Formula & Symmetry & System & Method & Remark & Result & experiment \\
\hline
low-temperature monoclinic BiPO$_4$ & - & - & DFT-PBEsol & - & E$_{form}$ -2.0 eV atom⁻¹ & formation enthalpy = -1173 kJ/mol (monoclinic) \\
Sn$_2$CSi & P3m1 & - & DFT-PBE & - & volume 22 Å³/atom & - \\
NbSiC$_2$ & Pm & +1.2% (001) biaxial strain & DFT-PBEsol & - & volume 12 Å³/atom & - \\
AlTaO$_4$ & C2/m & - & DFT (LDA) & doubtful: it includes the strain energy of another functional's geometry & E$_{form}$ -3.4 eV atom⁻¹ & - \\
Ni$_6$GeSi$_5$ & Pmm2 & -1.2% (001) biaxial strain & DFT-PBEsol & - & maximum first-shell bond length around silicon 2.696 Å; strain perpendicular to the (001) plane 0.739 % & - \\
BeCl$_2$ & P$\bar{3}$m1 & +1.6% strain applied along the [1$\bar{1}$00] axis & PBE+D3(BJ) & doubtful & c-axis length 5.748 Å & - \\
Fe5Pt3Ni2 & P4/mmm & -4.5% biaxial strain in the (100) plane, other dimensions held & revPBE & - & mean density of states in a window of roughly ±0.2 eV centred on E$_F$ 0.715 states/eV per atom; spin polarization near the Fermi level -46.65 %; maximum local spin moment 2.737 Bohr magnetons & - \\
RuNbO$_4$ & P2$_1$/c & - & LAK & doubtful & mean density of states in a window of roughly ±0.4 eV centred on E$_F$ 0.364 states/eV per atom; spin polarization near the Fermi level -84.84 % & - \\